Calculations on I4/mcm Pt3Ge(112) on P-4m2 Ga2AsP(100) [zincblende (110)] with r²SCAN+rVV10 with HSE06 band edges (remark: this method failed a lab check: a barrier's change between two metals on one substrate) yield an electron barrier of 1.35 eV and a hole barrier of 0.405 eV. Experimentally, Cr on GaP has a Schottky barrier for electrons of 1.06 eV (300 K). With r²SCAN with HSE06 band edges, we obtain for Cr on GaP(110) (remark: this method failed a lab check: a barrier's change between two contacts on one III–V crystal; this method failed a lab check: a barrier's change between two nitrides or other such compounds on Si or Ge) an electron barrier of 0.850 eV and a hole barrier of 1.38 eV. With r²SCAN with hybrid band edges, we obtain for the GaN/a-La0.8Si0.2O1.6 interface (remark: a learned potential made the glass; this method failed a lab check: barrier for electrons) an electron barrier of 2.27 eV. Calculations on a ScAs/Ga2AsSb(001) Schottky contact with r²SCAN with HSE06 band edges (remark: this method failed a lab check: a barrier's change between two contacts on one III–V crystal; this method failed a lab check: a barrier's change between two nitrides or other such compounds on Si or Ge) yield an electron barrier of 0.00576 eV and a hole barrier of 0.406 eV. With r²SCAN with HSE06 band edges, we obtain for a GdSi/InGaAs2(001) Schottky contact (remark: this method failed a lab check: a barrier's change between two contacts on one III–V crystal; this method failed a lab check: a barrier's change between two nitrides or other such compounds on Si or Ge; 4f levels left out) an electron barrier of -0.0441 eV and a hole barrier of 0.563 eV. Calculations on Pt(111)/Ba3As2O8(0001) with r²SCAN+rVV10 with HSE06 band edges (remark: this method failed a lab check: a barrier's change between two metals on one substrate) yield an electron barrier of 4.00 eV and a hole barrier of 2.27 eV. With r²SCAN+rVV10 with HSE06 band edges, we obtain for Ta2C(0001)/CdTe(110) (remark: this method failed a lab check: a barrier's change between two metals on one substrate) an electron barrier of -0.0597 eV and a hole barrier of 1.35 eV. Calculations on TiAl(101)/rhombohedral Ga2O3(0001) with r²SCAN+rVV10 with HSE06 band edges (remark: this method failed a lab check: a barrier's change between two metals on one substrate) yield an electron barrier of 0.706 eV and a hole barrier of 3.93 eV.